First-principles data

Q: What does DFT (r2SCAN) give for the (111) surface of W3Co3C (space group Fd-3m) (slab: large)?
A: The N adsorption energy (r2SCAN) is -2.11 eV, the O adsorption energy (r2SCAN) is -1.89 eV and the r2SCAN-calculated ΔΔE_ads(N − O) is -0.22 eV.